{"compound": "polar orthorhombic (Pca21) HfO2 with Ce on 12.5% of the cation sites", "system": "unstressed, a single quasi-random Hf28Ce4O64 supercell, uniform P reversal in which polar and spacer layers trade places", "method": "GGA-PBEsol", "remark": "the same calculation in r2SCAN+rVV10 missed its lab check; another path to the same state is lower; real films switch at far lower fields", "intrinsic coercive field for forward switching, from the steepest slope of the energy path [MV/cm]": 14.7, "intrinsic coercive field for backward switching, from the steepest slope of the energy path [MV/cm]": 14.0}
{"compound": "a-InGaZnO4 at a low density of 5.24 g/cm³", "system": "In atom (bonded to 6 O; 3.13 Å from the defect) at interstitial H (charge -1; as a hydroxyl; nearest metals Ga at 2.5 Å, Zn at 2.5 Å, In at 2.7 Å, Zn at 3.0 Å and In at 3.1 Å)", "method": "r²SCAN", "remark": "such values missed their lab check, which had only other elements; a learned potential made the glass; it may ionize in a larger cell; metals trap two of the electrons, and in HSE06 such forms are almost never as stable as charge +1; includes a lasting rearrangement of the glass; the sign means little, as η is near 1", "¹¹⁵In NQCC (C_Q) [MHz]": 157, "EFG asymmetry parameter η": 0.94}
{"compound": "monoclinic P21/c Hf0.5Zr0.5O2 with 12.5% cation-site Dy doping and 3.12% of O sites vacant for charge compensation", "system": "fully relaxed, single Hf14Zr14Dy4O62 SQS", "method": "HSE", "remark": "not checked against measurements", "shortest edge length of the pseudo-cubic unit cell [Å]": 5.185, "b_pc (a_pc ≤ b_pc ≤ c_pc) [Å]": 5.215, "longest pseudocubic lattice parameter [Å]": 5.338}
{"compound": "amorphous HfO2 with 6.7 OH/nm²", "system": "reaction PH3 → PH2* + H*, lateral cell area 1.19 nm², under 10 Pa of gas", "method": "transition-state theory on rev-vdW-DF2//r²SCAN+rVV10", "remark": "this method missed its lab check on sticking probabilities; a lower path may exist; one patch of a glass that a learned potential made; other bonds change too; the product can fall back, so it assumes a further step that takes 1 s; with estimated vibrations", "base-10 logarithm of the per-site net rate in s⁻¹ at 150 °C, assuming no competing reactions": -27.7, "base-10 logarithm of the per-site net rate in s⁻¹ at 250 °C, assuming no competing reactions": -24.7, "base-10 logarithm of the per-site net rate in s⁻¹ at 350 °C, assuming no competing reactions": -22.6, "base-10 logarithm of the per-site net rate in s⁻¹ at 450 °C, assuming no competing reactions": -21.1}